First-principles data

N_O defect near the interface between amorphous HfO₂ and the amorphous InGaZn₄O₇ beneath it, a-HfO₂ side, 1.7 Å from interface 2, site with 3 Hf nearest neighbors by TASK (remark: one site in one model; includes a wider rearrangement of the stack; not converged with the cell's size; the same calculation in HSE06 missed its lab check) => trap energy ET − EV for the +5/-1 transition, with respect to the a-InGaZn₄O₇ valence band 1.39 eV
oxygen interstitial close to the amorphous Al₂O₃/amorphous InGaZn₄O₇ interface, d = 0.1 Å from interface 1 into a-Al₂O₃, bonding: 2 O (q = +2), 2 Al + 3 Zn (q = -2) by HSE06 (remark: one site in one model; a metastable level; not converged with the cell's size; its depth differs with its charge; this method missed its lab check) => trap energy ET − EV for the +2/+1 transition, with respect to the a-InGaZn₄O₇ valence band 1.54 eV, trap level (+2/+1) below EC of a-InGaZn₄O₇ 0.94 eV, trap energy ET − EV for the +2/+1 transition, with respect to the a-Al₂O₃ valence band 1.40 eV, trap level (+2/+1) below EC of a-Al₂O₃ 4.04 eV